| crystal | symmetry | system | theory | remark | result |
|---|---|---|---|---|---|
| ScPdCuSn | F-43m, cubic | (110) slab, film thickness 9.1 Å | BLYP | - | work function Φ 3.5 eV |
| Sc4SiPS2 | - | (100)-oriented slab, ca. 10 Å thick | PBEsol | - | work function Φ 3.8 eV |
| MgLa2SiO6 | I4/m, tetragonal | (100) slab, film thickness 10.7 Å | PBEsol+D3(BJ) | - | ionisation energy 6.0 eV |
| FePtCu | Imm2, orthorhombic | (110) slab, film thickness 8.6 Å | LDA | - | calculated bandgap 0.0 eV |
| BaSnCuSe3 | - | (001)-oriented slab, roughly 9 angstroms thick, using the ordered phase's crystallographic axes | MS-B86bl | - | work function Φ 4.6 eV |
| ZrIrAs | P-62m | (10-10) surface, 11.4 Å film | r2SCAN | doubtful: it includes the strain energy of another functional's geometry | surface energy per unit area 1.7 J/m^2 |
| LaTeO4F | C2/m, monoclinic | neutral O vacancy defect (site 1 of 3), cell size N_atoms = 28 | HSE06 | - | average nearest-neighbor outward relaxation at the defect site -0.014 Å; maximum change in position of a host atom 0.395 Å |
| Zn2GeSiP4 | I-4, tetragonal | Sn at the Si position, sublattice concentration 1/4 | SCAN | doubtful: it includes the strain energy of another functional's geometry | substitution energy E_sub 0.9 eV |